First-principles data

a calculation of effective masses (r2SCAN on HSE06+D3's structure, without spin-orbit coupling) gives GaSeBr [Pnma] a mean hole mass of 1.44 mₑ, a density-of-states mass of the electrons of 0.31 mₑ, an electron mass in the lightest direction of 0.22 mₑ, an electron mass in the heaviest direction of 0.42 mₑ, an electrons' distance to the next band at their edge of 0.61 eV and a density-of-states mass of the holes of 2.92 mₑ.
r2SCAN, averaged at 300 K gives K2CoInH6 [Fm-3m] a mean hole mass of 0.20 mₑ.
r2SCAN+D4, averaged at 300 K gives SiH [Pnma] a mean hole mass of 0.39 mₑ.
r2SCAN, averaged at 300 K gives BeCN2 [Pc] a mean hole mass of 0.90 mₑ.
a calculation of effective masses (r2SCAN on HSE06's structure, without spin-orbit coupling) gives InAl2N3 [Cmc21] a mean hole mass of 1.58 mₑ, a density-of-states mass of the electrons of 0.28 mₑ, an electron mass in the lightest direction of 0.28 mₑ, an electron mass in the heaviest direction of 0.29 mₑ, an electrons' distance to the next band at their edge of 2.41 eV and a density-of-states mass of the holes of 2.01 mₑ.
r2SCAN+rVV10, averaged at 300 K predicts that Na2Li(SH)3 [Cm] has a mean hole mass of 1.73 mₑ.
r2SCAN+U, averaged at 300 K predicts that Tl2NiMnO6 [R3] has a mean hole mass of 3.66 mₑ.
r2SCAN, averaged at 300 K gives KCrSnS4 [P2/m] a mean hole mass of 1.27 mₑ.
a calculation of effective masses (r2SCAN on HSE06's structure, without spin-orbit coupling) predicts that MgZn2O3 [P-3m1] has a mean hole mass of 2.04 mₑ, a density-of-states mass of the electrons of 0.27 mₑ, an electron mass in the lightest direction of 0.28 mₑ, an electron mass in the heaviest direction of 0.28 mₑ, an electrons' distance to the next band at their edge of 3.75 eV and a density-of-states mass of the holes of 4.47 mₑ.
r2SCAN+rVV10, averaged at 300 K predicts that monoclinic germanium phosphide has a mean hole mass of 0.40 mₑ.
r2SCAN, averaged at 300 K gives NaAlSnS4 [I-4] a mean hole mass of 1.31 mₑ.
PBE, averaged at 300 K predicts that KSbS2 [C2/c] has a mean hole mass of 1.38 mₑ.